GaAl2N3 (space group Cm, no. 8), substitutional Si impurity at the Al site (Si_Al), 2a site (0.67, 0, 0.33), most favorable growth conditions for the defect / r2SCAN with HSE06 band edges / ΔHf (EF = E_VBM + Eg/2): -0.24 eV
Rb2TbYO4 (space group P-3m1), Y vacancy / r2SCAN with HSE06 band edges (remark: 4f levels left out) / E(2-/3-) - E_VBM: 2.46 eV / E_CBM - E(2-/3-): 2.85 eV